InAlN2 (space group Cm), (010) surface, 6.6 Å film / HSE06@PBE / calculated electronic band gap: 2.18 eV; vs measured: Al0.5In0.5N (alloy, wurtzite, P63mc): optical gap 2.56 eV (film, sputtered on sapphire, degenerate n-type 10^20-10^21 cm-3, Burstein-Moss shifted)
Al4 In1 P3 Sb2 (space group Cm, No. 8) / DFT-PBE / mean atomic volume: 25.7 Å³/atom
ZrWN2 (space group P-6) / DFT-PBE / formation energy: -1.00 eV atom⁻¹
Mg4 Se1 Te7 Zn4 (space group Pm, No. 6) / PET-OMat-S+D3(BJ) (machine-learned potential) / bulk modulus: 42 GPa
MoSe2, neutral Mo vacancy in a sheet, 36-atom cell / DFT-PBEsol / thickness between the outermost atoms: 3.334 angstrom / average outward relaxation of the first-neighbor shell around the defect: -0.064 angstrom / max. displacement of host atoms: 0.065 angstrom
B2 NiAl (space group Pm-3m), (110) surface, 12.1 Å film / DFT-PBEsol / specific surface energy: 1.81 J/m^2
Al2 B2 P3 Sb1 (space group P1, No. 1) / LAK / density of states within about 0.4 eV of the Fermi energy: 0.164 states/eV per atom
Hf2VSe6 (space group C2/m), sheet, 2 layers / PBE+D3(BJ) / cleaving energy: 0.50 J/m^2
InBi (space group P4/nmm), (100) surface, 12.4 Å film / DFT-PBE / vacuum work function: 4.00 eV
La1 Lu1 O3(11-20) surface (space group P3m1, No. 156), 7.5 Å thick film / DFT-PBE / specific surface energy: 0.93 J/m^2
beta-Ge3N4 (space group P63/m), (0001) surface, 4.6 Å film / WC / electron affinity: 5.52 eV
Cr7 W6(10-11) surface (space group R-3m, No. 166), 8.2 Å thick film / DFT-PBE (remark: doubtful) / specific surface energy: 3.38 J/m^2
Br2 Mg1, 2D sheet / DFT-HSE06 / ionization energy: 8.18 eV
Bi2 Te3 (space group R-3m, No. 166), 2D sheet, 2 ML / revPBE+D3(BJ) / ionization energy: 4.70 eV; vs measured: Bi2 Te3 (R-3m): ionisation energy 5.3 eV (photoemission threshold)
Bi1 Ge1 S4 Sb1 (space group R3m, No. 160), neutral Ge-site vacancy (V_Ge), supercell size: 28 atoms / HSE06@PBE / calculated widest DOS gap near the Fermi level EF: 0.790 eV / calculated HOMO-LUMO energy gap ΔEHL: 0.790 eV
In2 P1 Sb1 (space group P3m1, No. 156), Si-on-Sb substitution (Si_Sb), +0.5% (0001) epitaxial strain, dopant fraction 1/9 / RPBE (remark: doubtful: it includes the strain energy of another functional's geometry) / substitution energy E_sub: 0.44 eV
Ge1 S1, 2D sheet / DFT-HSE06 / calculated electronic band gap: 1.84 eV
Ga2AlN3 (space group P3m1), (11-20) surface, 9.5 Å film / WC / ionization energy: 5.66 eV
Ga4Al2P3As3 (space group P3m1), neutral P-on-As antisite (site 3 of 3), 36-atom cell, from the pure elements / MACE-MPA-0 (machine-learned potential) / ΔEf: -0.26 eV
Cu4 Si2 Zr3 (space group P31m, No. 157) / DFT-PBEsol / density of states within about 0.4 eV of the Fermi energy: 0.412 states/eV per atom
C2 Nb1 Si1 (space group P6₃mc, No. 186) / DFT (LDA) / bulk modulus: 208 GPa
Hf1 S2 Se2 Sn1 (space group Cm, No. 8) / PBE+D3(BJ) / average distance from S to its 3 nearest neighbors: 2.570 angstrom / average distance from Se to its 3 nearest neighbors: 2.687 angstrom
Hg1 Pb1 S1 Te1(11-20) surface (space group R3m, No. 160), 9.6 Å thick film / PBEsol+D3(BJ) / ionization energy: 4.97 eV
anatase-type SnO₂(001) surface, 15.6 Å thick film / rigid-ion Morse (force field) / specific surface energy: 1.45 J/m^2